{"formula": "ferroelectric orthorhombic (Pca2_1) Hf0.5Zr0.5O2(001) sandwiched between short-circuited Si-terminated CoSi2(001) electrodes", "case": "monodomain ordered-alloy film 16 cation layers thick, fluorite-type CoSi2 strained into registry with it, atomically sharp interfaces, cubic fluorite taken as zero polarization", "xc": "PBEsol on r2SCAN+rVV10 geometries", "remark": "not checked against measurements; the electrode is strained by up to 5.1%", "out-of-plane electric field in the film (negative if it opposes the polarization) [MV/cm]": 0.0}